Computed values

Crystal; Symmetry; System; Functional; Remark; Result
bare monoclinic HfO2(-111); -; reaction Hf* + SnCl4(g) → [1 Sn in Hf's place]* + HfCl4(g) at a top Hf atom (originally bonded to 6 O), 1.31 nm² cell; RPBE//r2SCAN+rVV10; not checked against measurements; energy of reaction for the conversion 1.67 eV
clean ruthenium (0001) surface; -; "reaction Hf(NMe2)4 → C8H23HfN4* + H* (by C-H scission; Hf(NMe2)4 = tetrakis(dimethylamido)hafnium) at a full inhibitor layer of C6H6 (bound by C6H6 → C6H6*; 2.5 per nm²), simulation cell cross-section 1.57 nm²"; r2SCAN+rVV10; "not checked against measurements; includes a rearrangement of the surface; the inhibitors move aside, over an unknown barrier"; "transition-state energy relative to the separated reactants 0.95 eV; barrier height measured from the adsorbed state 1.81 eV; ΔETS, inhibited minus uninhibited surface, each at its best site 4.53 eV; reaction energy with the products still adsorbed, referenced to the separated reactants -0.10 eV"
W segregant at the N-terminated Rh(111)/TiN(111) coincidence interface; -; Γ = 1/1.00 atoms/nm², 16:13 interface supercell, twisted by 13.9°, TiN lattice strained -0.4% and -0.4%; DFT (r2SCAN); "not checked against measurements; an idealized interface, with no sites tried inside the TiN"; min E_seg vs. substitutional solute in bulk Rh (E_seg < 0: segregation favored) -0.33 eV
Br⁻ production by DEA to gas-phase CHFBrI with CHFI as the neutral fragment; -; -; ωB97M-V//ωB97X-D3(BJ); not checked against measurements; thermochemical threshold at 0 K -0.53 eV
monoclinic P21/c Hf0.5Zr0.5O2 with 12.5% cation-site La doping and 3.12% of O sites vacant for charge compensation; -; stress-free, Hf14Zr14La4O62 SQS supercell, one configuration; DFT (r2SCAN); not checked against measurements; mean electronic dielectric constant 4.62
cleavage of hydrogen from surface-bound CHOH, with HCO and H both staying adsorbed, on TaSi2(10-12) terminated by silicon; -; -; optB88-vdW//rev-vdW-DF2; "the same calculation in rev-vdW-DF2 missed its lab check; the surface itself rearranges"; energy barrier for the surface reaction from the adsorbed initial state 0.48 eV
NiAl (nickel monoaluminide); Pm-3m; vacancy-mediated migration of Si, substitutional on the Al site, paired with V_Al; DFT (r2SCAN); "this method missed its lab check; an upper bound"; diffusion activation energy at constant vacancy concentration 1.92 eV
cubic boron arsenide; -; W-for-B substitution; DD-RSH-CAM; -; "0–0 transition energy for hole capture starting from charge state -1 1.02 eV; Franck-Condon shift dFC for capture of a hole by a center of charge -1 0.10 eV; mean phonon energy of the q → q + 1 hole-capture transition with q = -1 37 meV; lower-bound Huang-Rhys factor for capture of a hole by the defect with charge -1 2.7; classical barrier for nonradiative hole capture in charge state -1 2.08 eV; photoluminescence peak energy for radiative recombination of a valence-band hole with the defect in charge state -1 0.92 eV"
Gd in place of Hf at the head-to-tail 90° domain wall on (011) in polar orthorhombic (Pca21) HfO2; -; a twin that exchanges b and c, by the operation (a,c,b), charge -1, defect at (0, 0, 0) of the non-polar parent's cell, one defect per 74 Å² of wall; r2SCAN+rVV10; -; "shortest gadolinium bond at the most stable domain-wall position 2.16 angstrom; Bader charge on Gd at the lowest-energy domain-wall site 2.20 e; minimum Gd bond length in the lower-energy domain 2.16 angstrom; AIM charge of Gd (Bader partitioning) in the domain of lowest energy 2.20 e"
an adlayer of atomic F on Si-terminated C54-TiSi2(111); -; 1.36 nm² cell; rev-vdW-DF2; "the surface itself rearranges; lies above a mixture of thinner and denser layers in rev-vdW-DF2"; "φ (coverage 2.2 nm⁻²) 5.16 eV; q_Bader per adsorbate (average, 2.2 nm⁻²) -0.86 e"
zincblende boron nitride; -; interstitial As; DD-RSH-CAM; "a lower state may be missing; not converged with the cell's size; the guest may have taken a host atom's site; this method missed its lab check"; "(3+/+) thermodynamic transition level above the valence band edge 1.94 eV; (3+/+) thermodynamic transition level below the conduction band edge 4.60 eV; (+/0) thermodynamic transition level above the valence band edge 3.31 eV; (+/0) thermodynamic transition level below the conduction band edge 3.23 eV; (0/-) thermodynamic transition level above the valence band edge 3.59 eV; (0/-) thermodynamic transition level below the conduction band edge 2.95 eV"
amorphous SiO2 film surface with an areal OH density of 4.1/nm²; -; "reaction O-[C8H11O2Si]* + HfCp(NMe2)3 → O-Hf(C5H5)(NMe2)2* + [C8H11O2Si]NMe2 (HfCp(NMe2)3 = (cyclopentadienyl)tris(dimethylamido)hafnium) at a full inhibitor layer of trimethoxy(phenyl)silane (bound by SiPh(OMe)3 + H* → SiC8H11O2* + CH4O; 2.1 per nm²), simulation cell cross-section 1.45 nm²"; ωB97M-V//r2SCAN+rVV10; "not checked against measurements; one patch of a glass that a learned potential made; the slab has a lower form"; "transition-state energy relative to the separated reactants 1.34 eV; barrier height measured from the adsorbed state 2.21 eV; reaction energy with the products still adsorbed, referenced to the separated reactants 0.22 eV; energy of the separated products relative to the separated reactants -0.24 eV"